orthorhombic Gd3ZrO5N(221) slab [Cmc21, No. 36] by DFT (r2SCAN) → E_surf 1.17 J/m2
monoclinic Sr2Ca(BO3)2 [C2/m, No. 12] by hybrid DFT (HSE06) → calculated band gap E_g 5.66 eV
LuZnAsO [R-3m] by hybrid DFT (HSE06) → calculated minimum direct energy gap 1.17 eV, calculated band gap with SOC 0.98 eV, theoretical density 8.12 g/cm³, signed distance to the hull of all other phases (positive above) 37 meV/atom
Ru8GeSi7 [Pm-3m] by DFT (PBEsol) → bulk modulus 273 GPa
hexagonal Ba7Ta6O21 [P63/mmc, No. 194] by r2SCAN+rVV10 → calculated band gap E_g 0.49 eV
monoclinic Ni4B3 [C2/c, No. 15], H interstitial defect (H_i) by DFT (r2SCAN) → single-atom hydrogen binding energy in the host -0.56 eV, volume occupied by a single inserted H atom 1.8 Å^3, net spin moment change of the simulation cell after inserting one hydrogen atom 0.00 μ_B
TlGaSiSe4 [I222] by r2SCAN+rVV10 → formation enthalpy -0.62 eV/atom
LiAlSnSiN4 [I-4] by DFT (r2SCAN) → formation enthalpy -0.95 eV/atom
Ca2As7I [P213] by DFT (r2SCAN) → calculated band gap E_g 1.64 eV
V4Zn2C3 [P-3m1] by DFT (r2SCAN) → formation enthalpy -0.45 eV/atom
triclinic ordered LuIn0.125Al0.875O3 [P-1, No. 2] by PBE0 → formation enthalpy -3.32 eV/atom
orthorhombic KCoGa2 [Cmme, No. 67] by DFT (r2SCAN) → net magnetization 0.00 μB per atom
cubic Zr8Pd9Sn7 [F-43m, No. 216] by DFT (r2SCAN) → volume 21.3 A^3/atom
cubic NbRe [Pm-3m, No. 221], H interstitial defect (H_i) by DFT (r2SCAN) (remark: in a cell of 8 atoms) → single-atom hydrogen binding energy in the host -0.69 eV, volume occupied by a single inserted H atom 3.0 Å^3
trigonal AlSi3C3NF [P-3m1, No. 164] by G0W0 from r2SCAN → calculated G₀W₀ quasiparticle band gap 2.35 eV
orthorhombic ScCoGe [Pnma, No. 62] by hybrid DFT (HSE06) (remark: the magnetic order is undecided) → net magnetization 0.00 μB per atom